Computed values

Be1 Ga2 Te4 (space group I-4, No. 82), (001) biaxial strain, ε∥ = +2%, ε⊥ = 0; hybrid DFT (HSE06); computed smallest direct gap 1.856 eV; hole mass (harmonic mean over directions) 0.274 m_e; energy relative to the unstrained cell 5.697 meV/atom; mean in-plane stress, positive in tension 1.589 GPa